With r2SCAN, we obtain for Sn substituting for Al (site 2 of 2) in Ti4CuAl3 (P4/mmm) (1 in 12) a unit-cell edge length a of 2.826 Å, a lattice parameter c of 15.76 Å, an average distance from the dopant site to its 12 nearest neighbors of 2.892 Å and a change in cell volume per atom of 1.139 %.
With HSE06, we obtain for a two-dimensional structure of titanium(II) chloride (TiCl2) an electron affinity of 3.01 eV.
Calculations on CoGeTi (Pnma, no. 62) with PBEsol yield an atomic volume of 13.4 Å³/atom.
With WC, we obtain for Al2La3Mg (P4/mmm, no. 123) a computed band gap of 0.00 eV.
Calculations on the (11-20) surface of Zr4Sn2CN (P-3m1) (8.3 Å film) with HSE06 yield a computed band gap of 0.00 eV.
With HISS, we obtain for a two-dimensional structure of 4H-silver monoiodide (4-layer-thick film) an electron band mass of 0.29 m0.
With r2SCAN, we obtain for Al substituting for Zn (6-fold site) in Cu2ZnO4 (R3m) (1 in 4) a unit-cell edge length a of 5.852 Å, a lattice parameter c of 14.12 Å, an average distance from the dopant site to its 6 nearest neighbors of 1.904 Å and a change in cell volume per atom of -1.522 %.
Calculations on a thin film exposing the (110) face of CoPdTiZr (approximately 8 Å thick, indexed in the ordered unit cell, with Ni on the outermost Co sites) with PBEsol yield a computed band gap of 0.00 eV.
With HSE06, we obtain for a thin film exposing the (110) face of Au2MgSc (approximately 9 Å thick, with Ag on the outermost Au sites) a computed band gap of 0.00 eV.
With r2SCAN, we obtain for MgCd4Se2Te3 (R3m) a ΔHf of -0.73 eV atom⁻¹.
With HSE12, we obtain for CmCl3(10-10) surface (P63/m, no. 176) (19.1 Å thin film) an electron affinity of 3.04 eV.
With HSE06, we obtain for a neutral missing Al atom (VAl) (next to 2 As and 2 P) in Al2As5B4P (Cm, no. 8) (periodic cell with 36 atoms) (remark: doubtful) a total spin moment ms of the cell of 0.000 μB and a largest atomic spin magnetic moment of 0.000 μB.
Calculations on Si at the Ge position (SiGe) in GeRh3Y2 (R-3m, no. 166) (1-in-4 replacement) with MACE-MPA-0 (machine-learned potential) yield a substitutional energy of -0.43 eV.
Calculations on AlC2STi4(11-20) surface (P-6m2, no. 187) (7.8 Å thin film) with LDA (remark: doubtful: it includes the strain energy of another functional's geometry) yield an E_surf of 2.69 J/m^2.
With LDA, we obtain for Cu2GeS2Te2Zn (Fmm2, no. 42) a DOS within ~0.4 eV of EF of 0.174 states/eV per atom.
With r2SCAN, we obtain for GaNTi6(11-20) surface (R-3, no. 148) (3.8 Å thin film) a ⟨dNN⟩ of 2.094 Å, a film thickness (nucleus to nucleus) of 2.892 Å and a shortest nearest-neighbor distance of 1.952 Å.
With r2SCAN, we obtain for B12NiTa17 (Amm2, no. 38) a DOS within ~0.4 eV of EF of 0.344 states/eV per atom.
Calculations on a neutral missing Zn atom (VZn) in H4O4P2Zn (Pmma, no. 51) (44-atom cell, chemical potentials of the pure elements) with rVV10 yield a ΔEf of 6.42 eV.
Calculations on neutral interstitial O (O_i) in BaLa2Mg3 (P4/mmm, no. 123) (24-atom cell, chemical potentials of the pure elements) with optB88-vdW (remark: doubtful: it includes the strain energy of another functional's geometry) yield a ΔEf of -5.52 eV.
With r2SCAN, we obtain for the (100) surface of Sc5SiTe4 (I4/m) (4.5 Å film) a computed band gap of 0.00 eV.
Calculations on Ta at the Ti position (TaTi) in C40 titanium disilicide (16.7% Ta doping) with PBEsol+DMFT yield a max. long-lived d moment (PM state) of 0.089 μB and a maximum instantaneous local moment of a d shell of 1.635 μB.
Calculations on the (010) surface of NbRhNi (Amm2) (3.6 Å film) with HSEsol yield a DOS within ~0.2 eV of EF of 0.457 states/eV per atom.
With PBEsol, we obtain for a neutral missing F atom (VF) in low-cristobalite beryllium difluoride (Be-rich environment, 48 atoms per supercell) a ΔEf of 2.20 eV.
With LDA, we obtain for the (100) surface of NiAu2In (I4/mmm) (8.1 Å film) (remark: doubtful) a DOS within ~0.2 eV of EF of 0.583 states/eV per atom.